2H-MoS2:Ti (P63/mmc, 12.5% Mo-site substitution, [Ti] = 2.3×10²¹ cm⁻³) (bulk layered crystal, periodic array of neutral dopants, at the undoped r2SCAN+rVV10 lattice, no spin-orbit coupling) was studied in r²SCAN on r²SCAN+rVV10 geometries (remark: the same calculation in HSE06 missed its lab check), where its rigid-band optical effective mass of the undoped host along the c axis at the same hole density equals 1.63 m_0 and its Drude optical mass transverse to c for the rigid valence bands of the undoped host with the same number of holes equals 0.929 m_0. α-Ga2O3 (R-3c) with F/(F+O) = 2.08% (1.3×10²¹ cm⁻³) (periodic array of neutral dopants, at the undoped r2SCAN lattice, no spin-orbit coupling) was studied in TASK on r²SCAN geometries (remark: the same calculation in HSE06 missed its lab check), where its rigid-band optical mass m*_opt along c of the undoped crystal at matched electron density equals 0.465 m_0 and its m_opt,⊥c (undoped host, RBA, matched electron concentration) equals 0.438 m_0. Within TASK on r²SCAN geometries, Si3Ge:Bi (P-4m2, [Bi] = 3.8×10²⁰ cm⁻³, 3.12% of Ge sites) (ordered alloy, periodic array of neutral dopants, at the undoped r2SCAN lattice, no spin-orbit coupling) (remark: the same calculation in HSE06 missed its lab check) is found to have a rigid-band optical mass m*_opt along c of the undoped crystal at matched electron density of 0.345 m_0 and a m_opt,⊥c (undoped host, RBA, matched electron concentration) of 0.496 m_0. Mo-substituted ZnO (P63mc, Zn-site dopant fraction 6.25%, dopant concentration 2.6×10²¹ cm⁻³) (periodic array of neutral dopants, at the undoped r2SCAN lattice, site symmetry m, no spin-orbit coupling) was studied in TASK on r²SCAN geometries (remark: the same calculation in HSE06 missed its lab check; another form is close in energy, and other methods may prefer it; dopant states pin the Fermi level, so the carrier count is an estimate), where its rigid-band optical mass m*_opt along c of the undoped crystal at matched electron density equals 0.508 m_0 and its m_opt,⊥c (undoped host, RBA, matched electron concentration) equals 0.530 m_0. Within TASK on r²SCAN geometries, Si3Ge:Bi (P-4m2, [Bi] = 1.9×10²⁰ cm⁻³, 1.56% of Ge sites) (ordered alloy, periodic array of neutral dopants, at the undoped r2SCAN lattice, no spin-orbit coupling) (remark: the same calculation in HSE06 missed its lab check) is found to have a rigid-band optical mass m*_opt along c of the undoped crystal at matched electron density of 0.290 m_0 and a m_opt,⊥c (undoped host, RBA, matched electron concentration) of 0.611 m_0. Within HSE06 on r²SCAN+rVV10 geometries, hexagonal 2H-MoS2 (P63/mmc) with Mo sites 4.17% occupied by Re (7.7×10²⁰ dopants/cm³) (bulk layered crystal, periodic array of neutral dopants, at the undoped r2SCAN+rVV10 lattice, no spin-orbit coupling) (remark: this method missed its lab check) is found to have a rigid-band optical mass m*_opt along c of the undoped crystal at matched electron density of 1.37 m_0 and a m_opt,⊥c (undoped host, RBA, matched electron concentration) of 0.522 m_0. Ge-substituted InN (P63mc, In-site dopant fraction 6.25%, dopant concentration 2.0×10²¹ cm⁻³) (periodic array of neutral dopants, at the undoped r2SCAN lattice, no spin-orbit coupling) was studied in r2SCAN meta-GGA (remark: the same calculation in HSE06 missed its lab check), where its rigid-band optical mass m*_opt along c of the undoped crystal at matched electron density equals 0.549 m_0 and its m_opt,⊥c (undoped host, RBA, matched electron concentration) equals 0.590 m_0. α-Ga2O3 (R-3c) with F on 1.04% of the O sites (6.5×10²⁰ cm⁻³) (periodic array of neutral dopants, at the undoped r2SCAN lattice, no spin-orbit coupling) was studied in TASK on r²SCAN geometries (remark: the same calculation in HSE06 missed its lab check), where its rigid-band optical mass m*_opt along c of the undoped crystal at matched electron density equals 0.401 m_0 and its m_opt,⊥c (undoped host, RBA, matched electron concentration) equals 0.382 m_0. P-4m2 InAlP2 doped with 1.4×10²¹ cm⁻³ Be (12.5% of the In sites) (ordered alloy, periodic array of neutral dopants, at the undoped r2SCAN lattice, no spin-orbit coupling) was studied in HSE06 on r²SCAN geometries (remark: this method missed its lab check), where its rigid-band optical effective mass of the undoped host along the c axis at the same hole density equals 0.690 m_0 and its Drude optical mass transverse to c for the rigid valence bands of the undoped host with the same number of holes equals 0.656 m_0. Ti-substituted InGaZnO4 (R3m, 25% of the Zn sublattice, 3.1×10²¹ cm⁻³) (crystal with Ga and Zn in separate layers, periodic array of neutral dopants, at the undoped r2SCAN lattice, site symmetry m, no spin-orbit coupling) was studied in TASK on r²SCAN geometries (remark: the same calculation in HSE06 missed its lab check; another form is close in energy, and other methods may prefer it; dopant states pin the Fermi level, so the carrier count is an estimate), where its rigid-band optical mass m*_opt along c of the undoped crystal at matched electron density equals 1.08 m_0 and its m_opt,⊥c (undoped host, RBA, matched electron concentration) equals 0.528 m_0. Si3Ge:Cd (P-4m2, [Cd] = 7.5×10²⁰ cm⁻³, 2.08% of Si sites) (ordered alloy, periodic array of neutral dopants, site beside 2 Si and 2 Ge, at the undoped r2SCAN lattice, site symmetry mm2, no spin-orbit coupling) was studied in HSE06 on r²SCAN geometries (remark: this method missed its lab check; another form is close in energy, and other methods may prefer it), where its rigid-band optical effective mass of the undoped host along the c axis at the same hole density equals 0.374 m_0 and its Drude optical mass transverse to c for the rigid valence bands of the undoped host with the same number of holes equals 0.375 m_0. Within r2SCAN meta-GGA, Si3Ge:Tl (P-4m2, [Tl] = 3.8×10²⁰ cm⁻³, 3.12% of Ge sites) (ordered alloy, periodic array of neutral dopants, at the undoped r2SCAN lattice, no spin-orbit coupling) (remark: the same calculation in HSE06 missed its lab check) is found to have a rigid-band optical effective mass of the undoped host along the c axis at the same hole density of 0.322 m_0 and a Drude optical mass transverse to c for the rigid valence bands of the undoped host with the same number of holes of 0.325 m_0. Within HSE06 on r²SCAN geometries, P-4m2 GaAlAs2 doped with 1.4×10²¹ cm⁻³ Cd (12.5% of the Ga sites) (ordered alloy, periodic array of neutral dopants, at the undoped r2SCAN lattice, no spin-orbit coupling) (remark: this method missed its lab check) is found to have a rigid-band optical effective mass of the undoped host along the c axis at the same hole density of 0.493 m_0 and a Drude optical mass transverse to c for the rigid valence bands of the undoped host with the same number of holes of 0.495 m_0. Within r2SCAN meta-GGA, Zn2SnO4 (P4122) with Si on 6.25% of the Zn sites (1.5×10²¹ cm⁻³) (periodic array of neutral dopants, site beside 4 O, at the undoped r2SCAN lattice, site symmetry 2, no spin-orbit coupling) (remark: the same calculation in HSE06 missed its lab check; another form is close in energy, and other methods may prefer it) is found to have a rigid-band optical mass m*_opt along c of the undoped crystal at matched electron density of 0.580 m_0 and a m_opt,⊥c (undoped host, RBA, matched electron concentration) of 0.596 m_0. R3m InGaZnO4 with Sb substituted for 4% of the Zn atoms (4.9×10²⁰ cm⁻³) (crystal with Ga and Zn in separate layers, periodic array of neutral dopants, at the undoped r2SCAN lattice, site symmetry m, no spin-orbit coupling) was studied in LAK on r²SCAN geometries (remark: the same calculation in HSE06 missed its lab check), where its rigid-band optical mass m*_opt along c of the undoped crystal at matched electron density equals 0.361 m_0 and its m_opt,⊥c (undoped host, RBA, matched electron concentration) equals 0.358 m_0. Zr-substituted GaN (P63mc, Ga-site dopant fraction 6.25%, dopant concentration 2.7×10²¹ cm⁻³) (periodic array of neutral dopants, at the undoped r2SCAN lattice, no spin-orbit coupling) was studied in LAK on r²SCAN geometries (remark: the same calculation in HSE06 missed its lab check; dopant states pin the Fermi level, so the carrier count is an estimate), where its rigid-band optical mass m*_opt along c of the undoped crystal at matched electron density equals 0.481 m_0 and its m_opt,⊥c (undoped host, RBA, matched electron concentration) equals 0.538 m_0. Tl-substituted InGaZnO4 (R3m, 11.1% of the Zn sublattice, 1.4×10²¹ cm⁻³) (crystal with Ga and Zn in separate layers, periodic array of neutral dopants, at the undoped r2SCAN lattice, no spin-orbit coupling) was studied in HSE06 on r²SCAN geometries (remark: this method missed its lab check), where its rigid-band optical mass m*_opt along c of the undoped crystal at matched electron density equals 0.534 m_0 and its m_opt,⊥c (undoped host, RBA, matched electron concentration) equals 0.424 m_0. Within HSE06 on r²SCAN geometries, Zn2SnO4 (P4122) with 12.5% of the Zn sites occupied by Al (3.1×10²¹ cm⁻³) (periodic array of neutral dopants, site beside 6 O, at the undoped r2SCAN lattice, no spin-orbit coupling) (remark: this method missed its lab check) is found to have a rigid-band optical mass m*_opt along c of the undoped crystal at matched electron density of 0.556 m_0 and a m_opt,⊥c (undoped host, RBA, matched electron concentration) of 0.573 m_0. α-Ga2O3 (R-3c) with Nb on 1.56% of the Ga sites (6.5×10²⁰ cm⁻³) (periodic array of neutral dopants, at the undoped r2SCAN lattice, no spin-orbit coupling) was studied in r2SCAN meta-GGA (remark: the same calculation in HSE06 missed its lab check; dopant states pin the Fermi level, so the carrier count is an estimate), where its rigid-band optical mass m*_opt along c of the undoped crystal at matched electron density equals 0.307 m_0 and its m_opt,⊥c (undoped host, RBA, matched electron concentration) equals 0.298 m_0.